{"formula": "TiZrGe2", "sg": "Cmmm", "case": "at 5 GPa", "xc": "DFT-LDA", "density of electronic states g(E) within roughly 0.2 eV on either side of the Fermi level [states/eV per atom]": 0.495}